First-principles data

*HCOOH → *HCOO + *H over Pt(111) / rev-vdW-DF2 / O-H bond length in the transition state (breaking bond): 1.70 Å / ν$_{imag}$ of the transition state (magnitude, slab frozen): 279 cm-1 / net Bader charge of the adsorbate at the transition state: -0.27 e / zero-point vibrational energy correction to the forward reaction barrier: -0.13 eV
Si$_{0.5}$Ge$_{0.5}$(100)(2×1) surface with one chlorine atom bonded to each end of every dimer, surface Si atom (bonded to 2 Si and Ge, and to Cl of the adsorbate; 3.4 Å below the adsorbate-free surface's top heavy atom) beside reacted Cl2 (split into 2 × Cl (on Si)), at a coverage of 0.82/nm² / PBEsol ΔSCF on r2SCAN+rVV10 geometries (remark: one random arrangement of the alloy; other products may be lower) / Si 2p3/2 binding energy (referenced to the vacuum level of the adsorbate-free surface, calibrated to one measured line): 106.10 eV / Si 2p3/2 binding energy shift relative to the substrate peak: 0.73 eV
bilayer of a-HfO$_2$ on top of a-InGaZnO$_4$, Ga vacancy with added 2 H (charge -1; 4.0 Å into the amorphous InGaZnO4 from the interface; nearest its centre are In at 0.4 Å, O at 2.0 Å and O at 2.1 Å) in a stack / PBEsol on HSE06 geometries (remark: atoms' shifts narrowly missed their lab check; one small model of the interface; includes a wider rearrangement of the stack; the passivant doesn't stay bonded at the defect) / initial-state O 1s core-electron binding energy shift (ΔCEBE) induced by the defect on one atom lying 5.4 Å from its centre, the higher in value of 2 classes at that radius: -0.04 eV
alpha-alumina, O vacancy defect neighboring C substituting for Al, spin state with total moment 0 μB for defect charge +3 and 1 μB for defect charge +2, metastable form of the defect at charge +2 / HISS (remark: it has rearranged away from the named sites; one charge is never the lowest (negative U); an unsure charge correction; such values missed their lab check) / free-to-bound emission linewidth at 0 K (electron capture in charge state +3): 0.80 eV / luminescence band width at 0 K for capture of a hole by the defect with charge +2: 0.84 eV
scission of the Si-N bond of Si(NH$_2$)$_2$(OH)-NHSiH$_3$ (a Si3N4 model cluster) by HF$_2$⁻ in aqueous solution, with 1 additional explicit H₂O, etchant 1 mol/L, alternative associative mechanism, not the lowest-barrier path found / PBE0-D3(BJ)/SMD//B3LYP-D4 (remark: this method missed its lab check; with so few waters the barrier may be far off; ωB97M-V's Si-N barriers are far below those from measured etch rates) / ΔG‡ at 25 °C (maximum rise in G from the reactants or any prior minimum): 67.0 kJ mol⁻¹
Si(100)-(2×1), with one F on each dimer atom, C atom (in C6H16NSi; bonded to 3 H and C; one of 4 alike) of reacted SiH3(NiPr2) (split into C6H16FNSi (with F from the slab, with no bond to the surface) and H (on Si)), coverage 0.85 per nm² / r2SCAN+rVV10 (remark: other products may be lower) / carbon–hydrogen bond length: 1.09 Å / d_C-C: 1.53 Å / Δz above the uppermost heavy atom of the adsorbate-free surface: 2.2 Å
c-boron nitride, H interstitial defect neighboring C substituting for B, charge 0, C3v symmetry, local vibrational mode: the 2nd highest of 2, a bend or wag of H across its bonds to C and N, 2-fold degenerate / r²SCAN / mode frequency (harmonic): 1587 cm-1 / harmonic frequency from the reduced set of displacements used to compare functionals: 1592 cm-1 / harmonic frequency with ¹³C substituted for ¹²C at the defect C atom: 1586 cm-1
α-cristobalite SiO$_2$(101) surface with 4.9 single silanol groups per nm², band of the O-H stretch of weakly hydrogen-bonded OH bonded to Si (the lower in wavenumber of 2 such; one mode per cell) at the reacting site before the step O-H* + Hf(NEtMe)4 → O-Hf(NEtMe)3* + HNEtMe, A$_{cell}$ = 1.6 nm² / r2SCAN+rVV10 (remark: such values missed their lab check in r2SCAN+rVV10) / harmonic normal-mode frequency: 3697 cm-1 / harmonic frequency ω of the deuterated analog (D for H): 2693 cm-1